Q: What does DFT (PBEsol) give for Ta5Pt (Cmmm)?
A: The volume is 17 Å³/atom.